DFT results

crystal, case, method, remark, result
reaction Ir(C2H4)2(Cp)* → Ir(C2H4)(Cp)* + C2H4* on Si-terminated IrSi(011) (axes b < a < c), -, rev-vdW-DF2, the saddle has no imaginary mode on a rigid slab, r(Ir···C) of the scissile bond in the transition structure 3.20 Å; net Bader charge of the adsorbate at the transition state -0.95 e; change in forward activation energy on including zero-point energy -0.11 eV
Ir(hfac)(CO)2(ads) → Ir(hfac)(CO)(ads) + CO(ads) on Ir(111) bearing 11.2 Al atoms per square nanometre, "1.61 nm² cell, hfac: hexafluoroacetylacetonate", rev-vdW-DF2, the surface itself rearranges; the search may have missed a lower arrangement of the layer, "r(Ir···C) of the scissile bond in the transition structure 2.55 Å; imaginary frequency of the transition state (magnitude, rigid slab) 137 1/cm; net Bader charge of the adsorbate at the transition state -4.50 e; change in forward activation energy on including zero-point energy -0.03 eV"